| Crystal | Functional | Remark | Result |
|---|---|---|---|
| Hf2Ni/O-terminated diamond (001) stack | DFT-r2SCAN | - | interface energy -5.86 J/m² |
| TaS2/GaSb (001) stack | DFT-r2SCAN | - | interface energy 0.10 J/m² |
| Sc3In/AlN (10-10) stack | DFT-r2SCAN | - | interface energy 0.41 J/m² |
| P-62m Pd2Ge(10-11) on R-3m AgScO2(01-12) | r²SCAN+rVV10 with HSE06 band edges | this method failed a lab check: a barrier's change between two metals on one substrate | electron barrier 1.12 eV; hole barrier 2.41 eV |